Calculated properties

RhSi [Pnma, no. 62], Re dopant on a Si site
functional: r²SCAN
remark: not checked against measurements
defect formation energy of dissolved Re, chemical potentials fixed by bulk Re and bulk Si: 4.27 eV

Ni3Si [Pm-3m, no. 221], W dopant on a Si site, Δμi ≤ 0 and vacancy E_f ≥ 0 as the only bounds on the rich limits, no limits from other compounds
functional: r²SCAN
remark: not checked against measurements
defect formation energy of dissolved W, Ni-rich chemical potentials, bulk W reference: 0.05 eV
defect formation energy of dissolved W, Si-rich chemical potentials, bulk W reference: 1.79 eV

RuTi [Pm-3m], Fe on Ru's site
functional: r²SCAN
remark: not checked against measurements
defect formation energy of dissolved Fe, chemical potentials fixed by bulk Fe and bulk Ru: 1.36 eV